Simulation summary

## S at the Σ13 (510)[001] symmetric tilt grain boundary in fcc Cu, substituting for Cu, 3.07 solute atoms per nm²
PBEsol + Landauer transport results
remark: the same calculation in r2SCAN missed its lab check on pure metals' clean boundaries; may not be converged
specific resistance added to the clean boundary's: 0.314 fΩ m²
specific resistance: 0.425 fΩ m²
mean electron reflection probability: 32.5 %
Landauer conductance per area: 0.7641 ×10¹⁵ S/m²